CS2 (Pa-3, #205) (pressure: 1.5 GPa) was studied in rVV10, where its enthalpy relative to the Pnma phase equals 9.18 meV/atom.
PdSi (Pm-3m) (at 3 GPa) was studied in HSE06 hybrid DFT (remark: doubtful: it includes the strain energy of another functional's geometry), where its enthalpy relative to the Pnma phase equals 289.6 meV/atom.